Computed values

monoclinic HfO2 (-111) slab, initially bare and then modified by exchanging O for 2 Cl (0.8 per nm²), recoil ejection of HfCl from the surface, one trajectory at a recoil energy of 19.6 eV, collective outward-normal kick to HfCl including bridging ligands, 5 Hf-O, 1 Hf-Cl and 1 Cl-Hf surface bonds, Hf 1.77 Å below the highest atom, 1.31 nm² cell, 0 K, departing species defined as the kicked atoms and any ligands hanging on them, excluding any that split off | r2SCAN molecular dynamics (remark: may be off, as the trajectory didn't conserve energy well) | rise of the departing fragment at 150.36 fs: 3.51 Å | rise of the departing fragment at 199.95 fs: 4.02 Å | rise of the departing fragment at 243.04 fs: 4.51 Å | rise of the departing fragment at 290.26 fs: 5.00 Å | rise of the departing fragment at 348.41 fs: 5.51 Å